Calculated properties

According to SCAN, HgPbS₂ (space group P4/mmm) (remark: doubtful: it includes the strain energy of another functional's geometry) has a mixing enthalpy with respect to Fm3̄m PbS and Fm3̄m HgS of 31.04 meV per atom.